r²SCAN+rVV10 predicts that Ni2VTaO6 (space group R3) has a harmonic mean of the directional hole effective masses of 2.890 m_0 and a maximum atom-resolved spin moment of 1.636 Bohr magnetons.
GLLB-SC predicts that Sr2Ca2SiGe (space group Imma) (+3% biaxial strain in the (001) plane, other dimensions held) (remark: doubtful) has a harmonic mean of the directional hole effective masses of 0.788 m_0.
r2SCAN predicts that AgH2OCl (space group Pmma) (+1% biaxial strain in the (001) plane) (remark: doubtful) has a harmonic mean of the directional hole effective masses of 1.075 m_0.
r2SCAN predicts that Zn2HgSe2Te (space group Cm) has a harmonic mean of the directional hole effective masses of 0.167 m_0.
PBEsol predicts that Mg3CdO4 (space group R-3m) has a harmonic mean of the directional hole effective masses of 0.975 m_0.
LDA gives BNH2 (space group P43212) (at 1.5 GPa) a harmonic mean of the directional hole effective masses of 8.683 m_0.
AM05 gives Hg3HfSe2Br6 (space group P2_1/c) (+3.38% shear strain between [100] and [010]) (remark: doubtful) a harmonic mean of the directional hole effective masses of 2.506 m_0.
PBEsol gives BaBiSbO6 (space group P312) (on the lattice of BaBiAsO6) a harmonic mean of the directional hole effective masses of 2.579 m_0, a polycrystalline shear modulus in the Voigt-Reuss-Hill approximation of 35.60 GPa, a Young's modulus (Voigt–Reuss–Hill average) of 96.95 GPa, a C11 of 208.5 GPa and a C12 of 132.7 GPa.
r2SCAN gives scrutinyite-type tin dioxide (-4.5% biaxial strain in the (100) plane) a harmonic mean of the directional hole effective masses of 1.402 m_0, a median optical transition energy of 10.10 eV and a half-trace of the in-plane stress tensor (compression negative) of -12.17 GPa.
WC predicts that NaAlO2 (space group P63/mmc) (on the lattice of AgAlO2) has a harmonic mean of the directional hole effective masses of 1.046 m_0.
MS1 predicts that C2H7N3O2 (space group P-1) (remark: doubtful) has a harmonic mean of the directional hole effective masses of 3.676 m_0.
HLE17 gives H2Ca2O3 (space group P-3m1) (+0.8% uniaxial strain along [11-20]) (remark: doubtful) a harmonic mean of the directional hole effective masses of 2.076 m_0.
rVV10 predicts that O1-nickel dioxide (-3% uniaxial strain along [0001]) (remark: doubtful: it relaxed to a cell whose proportions differ from the given one's by over 8%) has a harmonic mean of the directional hole effective masses of 3.067 m_0, an elastic strain energy of 1.505 meV atom⁻¹ and a uniaxial normal stress (compression negative) of -1.719 GPa.
r2SCAN predicts that Cd5Hg3S8 (space group P3m1) (-1.6% biaxial strain in the (11-20) plane) has a harmonic mean of the directional hole effective masses of 0.311 m_0, an elastic strain energy of 3.209 meV atom⁻¹ and a half-trace of the in-plane stress tensor (compression negative) of -1.138 GPa.
GLLB-SC predicts that Si2SSe3 (space group C2/m) (C2/m order with 50% unlike pairs) has a harmonic mean of the directional hole effective masses of 1.817 m_0.
r2SCAN gives Yb4P2O (space group I4/mmm) (remark: 4f levels left out) a harmonic mean of the directional hole effective masses of 0.522 m_0 and a median optical transition energy of 4.700 eV.
r2SCAN predicts that GaAl3BN5 (space group R3m) (on the lattice of InAl3BN5) has a harmonic mean of the directional hole effective masses of 0.650 m_0.
r2SCAN gives Ba2BiCl (space group R-3m) a harmonic mean of the directional hole effective masses of 0.586 m_0, a polycrystalline shear modulus in the Voigt-Reuss-Hill approximation of 12.44 GPa, a Young's modulus (Voigt–Reuss–Hill average) of 31.20 GPa, a C11 of 44.84 GPa and a C12 of 16.68 GPa.
HSE06 predicts that Y3GaO6 (space group Cmc2_1) (+0.8% uniaxial strain along [100]) (remark: doubtful) has a harmonic mean of the directional hole effective masses of 1.792 m_0.
r²SCAN+SOC predicts that SnHg3S4 (space group P-43m) (+2% biaxial strain in the (001) plane) (remark: doubtful) has a harmonic mean of the directional hole effective masses of 1.096 m_0.
r2SCAN gives Al3GaP4S12Se4 (space group P1) (-0.5% biaxial strain in the (001) plane) a harmonic mean of the directional hole effective masses of 0.941 m_0, an elastic strain energy of 0.249 meV atom⁻¹ and a half-trace of the in-plane stress tensor (compression negative) of -0.278 GPa.
HSEsol gives C18H16S2 (space group P2_1/c) (remark: doubtful) a harmonic mean of the directional hole effective masses of 2.570 m_0.
r²SCAN+SOC predicts that MgZn2F6 (space group P-31m) has a harmonic mean of the directional hole effective masses of 2.259 m_0.
r²SCAN+rVV10 predicts that Sb2STe2 (space group R-3m) (remark: doubtful: the gap is so narrow that the bands may be inverted) has a harmonic mean of the directional hole effective masses of 0.101 m_0.
r²SCAN+D3(BJ) gives C6H10F6N2Si (space group P2/c) (at 4 GPa) a harmonic mean of the directional hole effective masses of 3.879 m_0.
PBEsol gives Li2MgCdN2 (space group R3m) (on the lattice of Li2MgZnN2) a harmonic mean of the directional hole effective masses of 0.516 m_0.
PBEsol+D3(BJ) gives AsOF (space group P2_1) (-1% biaxial strain in the (010) plane) a harmonic mean of the directional hole effective masses of 1.776 m_0.
r2SCAN predicts that Sb4Ta2O11 (space group P-1) has a harmonic mean of the directional hole effective masses of 2.415 m_0.
r2SCAN gives Al3InP4S12Se4 (space group P1) (on the lattice of Al3GaP4S12Se4) a harmonic mean of the directional hole effective masses of 0.925 m_0 and a median optical transition energy of 6.309 eV.
PBEsol gives Tl2GeClBr3 (space group Immm) a harmonic mean of the directional hole effective masses of 0.118 m_0 and a median optical transition energy of 4.487 eV.
mTASK gives WMoO6 (space group R3m) (-1% biaxial strain in the (0001) plane) (remark: doubtful) a harmonic mean of the directional hole effective masses of 1.611 m_0.
PBEsol predicts that Ag2ZnGa2S5 (space group Cm) has a harmonic mean of the directional hole effective masses of 0.732 m_0.